Computed values

| Crystal | Space group | System | Functional | Result |
|---|---|---|---|---|
| cobalt nickel aluminum germanide (Co₃Ni₃Al₅Ge) | Cmm2 | - | PBEsol+DMFT | largest lasting magnetic moment of any d shell in the paramagnetic regime 0.326 μ_B; max. instantaneous d moment 1.352 μ_B; quasiparticle mass enhancement factor m*/mb 1.514 |
| Cu-Zn-Pb compound Cu₅Zn₄Pb | P4/mmm | - | PET-OMAD-S (machine-learned potential) | formation energy from the elements 0.01 eV/atom |
| Cu12Si5 | R32 | - | PET-OMat-S (machine-learned potential) | G_Hill 30.56 GPa; Young's modulus E in the Hill approximation 85.09 GPa; C11 209.0 GPa; C12 110.9 GPa; C13 86.01 GPa; C33 203.3 GPa |
| FeAu2In | Pmmm | +3% uniaxial strain along [100] | HSE06 hybrid DFT | total magnetic moment per atom 0.00 μB/atom |
| Sn₄PbGe₃Se₂Te₆ | Pm | - | HSE06 hybrid DFT | calculated electronic band gap 0.45 eV |
| In5GaN3As3 | P3m1 | - | DFT (PBEsol) | N(E) within ~0.4 eV of EF 0.318 states/eV per atom |
| cesium manganese fluoride (Cs₂MnF₆) | P3̄m1 | - | r2SCAN meta-GGA | conduction-band effective mass 5.09 m0 |
| KGeVCl₆ | C2 | spins parallel | DFT (PBEsol) | cell volume per atom 27.5 A^3/atom |